DFT results

Q: What does GGA-PBEsol give for the (001) surface of GeSiO4 in P21 (21.1 Å film)?
A: The ionization energy is 8.07 eV.

In experiments on Na3SbO4 (phase not stated), the formation enthalpy is -352 kcal/mol (298 K).
Q: What does GGA-PBEsol give for Na₃SbO₄ (sodium orthoantimonate) in P2/c?
A: The formation energy is -1.73 eV/atom.